* YCu2Zn3 [P6/mmm, No. 191]: r2SCAN meta-GGA phonon resistivity ρ_ph perpendicular to c at T = 300 K 16.46 μΩ cm, phonon-induced electrical resistivity in the c direction at 300 K 11.64 μΩ cm, electron-phonon coupling constant λ 0.399, 300 K electron mean free path 8.042 nm
* CaNiSi2 [P6_3/mmc, No. 194]: r2SCAN meta-GGA phonon resistivity ρ_ph perpendicular to c at T = 300 K 14.76 μΩ cm, phonon-induced electrical resistivity in the c direction at 300 K 15.04 μΩ cm, electron-phonon coupling constant λ 0.318, 300 K electron mean free path 10.55 nm
* BaMgZn [P4/nmm, No. 129], in the BaMgAu lattice: r2SCAN meta-GGA phonon resistivity ρ_ph perpendicular to c at T = 300 K 22.86 μΩ cm, electron-phonon coupling constant λ 0.484, 300 K electron mean free path 6.079 nm
* TiNi2Cu [I-4m2, No. 119]: r2SCAN meta-GGA phonon resistivity ρ_ph perpendicular to c at T = 300 K 8.509 μΩ cm, phonon-induced electrical resistivity in the c direction at 300 K 14.03 μΩ cm, electron-phonon coupling constant λ 0.151, 300 K electron mean free path 14.81 nm
* BaGa3Al [I4mm, No. 107]: r2SCAN meta-GGA phonon resistivity ρ_ph perpendicular to c at T = 300 K 18.92 μΩ cm, phonon-induced electrical resistivity in the c direction at 300 K 41.98 μΩ cm, electron-phonon coupling constant λ 0.431, 300 K electron mean free path 9.104 nm
* YAgGe [P6_3mc, No. 186]: DFT (PBEsol) (remark: doubtful) phonon resistivity ρ_ph perpendicular to c at T = 300 K 32.02 μΩ cm, phonon-induced electrical resistivity in the c direction at 300 K 90.12 μΩ cm, electron-phonon coupling constant λ 0.102, 300 K electron mean free path 22.94 nm
* Ru5Rh [P-62m, No. 189]: r2SCAN meta-GGA phonon resistivity ρ_ph perpendicular to c at T = 300 K 12.69 μΩ cm, phonon-induced electrical resistivity in the c direction at 300 K 9.166 μΩ cm, electron-phonon coupling constant λ 0.471, 300 K electron mean free path 7.140 nm
* Ti4CdC2P [P-6m2, No. 187]: r2SCAN meta-GGA phonon resistivity ρ_ph perpendicular to c at T = 300 K 20.61 μΩ cm, phonon-induced electrical resistivity in the c direction at 300 K 158.6 μΩ cm, electron-phonon coupling constant λ 0.372, 300 K electron mean free path 4.862 nm
* Ta2V3Mo [R-3m]: r2SCAN meta-GGA phonon resistivity ρ_ph perpendicular to c at T = 300 K 15.57 μΩ cm, phonon-induced electrical resistivity in the c direction at 300 K 12.55 μΩ cm, electron-phonon coupling constant λ 0.128, 300 K electron mean free path 18.06 nm
* Ti2ZnAl3 [P6_3/mmc, No. 194]: r2SCAN meta-GGA phonon resistivity ρ_ph perpendicular to c at T = 300 K 42.52 μΩ cm, phonon-induced electrical resistivity in the c direction at 300 K 31.18 μΩ cm, electron-phonon coupling constant λ 0.256, 300 K electron mean free path 6.291 nm
* SrAlSi [P4/nmm, No. 129]: DFT (PBEsol) phonon resistivity ρ_ph perpendicular to c at T = 300 K 24.32 μΩ cm, phonon-induced electrical resistivity in the c direction at 300 K 59.83 μΩ cm, electron-phonon coupling constant λ 0.496, 300 K electron mean free path 4.947 nm
* alpha-YAl3: DFT (PBEsol) phonon resistivity ρ_ph perpendicular to c at T = 300 K 24.52 μΩ cm, phonon-induced electrical resistivity in the c direction at 300 K 11.47 μΩ cm, electron-phonon coupling constant λ 0.286, 300 K electron mean free path 10.43 nm